Formula & Symmetry & Functional & Net magnetic moment [μB per atom] \\
\hline
TlF & P-421m & r2SCAN+rVV10 & 0.00 \\
In2WN4 & Fd-3m & r²SCAN & 0.00 \\
trigonal SnTa₂O₆ & No. 162 & r2SCAN+rVV10 & 0.00 \\
hexagonal Lu₂CSb & No. 194 & r²SCAN & 0.00 \\
trigonal LiTiO(BO₃) & No. 158 & r²SCAN & 0.00 \\
tetragonal KAgSe & No. 129 & r2SCAN+rVV10 & 0.00 \\
orthorhombic RbSeO₂F & No. 36 & r²SCAN & 0.00 \\
tetragonal NbMoSe & No. 129 & r2SCAN+D4 & 0.00 \\
orthorhombic CaMg₂Pt & No. 63 & r²SCAN & 0.00 \\
orthorhombic ordered Ga₀.₅Al₀.₅N & No. 26 & HSE06 & 0.00 \\
Hf2In5C & R-3m & r2SCAN+rVV10 & 0.00 \\
orthorhombic LaNi₂RuB₂ & No. 66 & r²SCAN & 0.00 \\
tetragonal SrRhAl₄Si₂ & No. 123 & r²SCAN & 0.00 \\
tetragonal CaHf₂TaHg₂ & No. 123 & r²SCAN & 0.00 \\
Ra2ZrSe4 & Pbam & r2SCAN+rVV10 & 0.00 \\
monoclinic Sr₂PbMoO₆ & No. 12 & r²SCAN & 0.00 \\
K2PtI4 & P4/mmm & r²SCAN & 0.00 \\
trigonal K₂NaCl₃ & No. 164 & r2SCAN+rVV10 & 0.00 \\
tetragonal CdIn & No. 123 & r²SCAN & 0.00 \\
trigonal Mg₂Hg₂Al & No. 143 & GGA-PBEsol & 0.00 \\
rhombohedral Sc₂CBr₂ & No. 166 & rev-vdW-DF2 & 0.00 \\
hexagonal LuTe & No. 187 & r²SCAN & 0.40 \\
monoclinic Na₂LiF₃ & No. 12 & GGA-PBEsol & 0.00 \\
cubic ThNiH₃ & No. 221 & r²SCAN & 0.00 \\